Simulation summary

With r²SCAN, we obtain for Cl on Se's site next to Li on Zn's site in zinc-blende ZnSe (F-43m) (charge 0, C3v symmetry) a bond length Li-Cl (at the defect, 64-site cell, one k-point) of 2.455 Å and a net spin moment of 0 μB.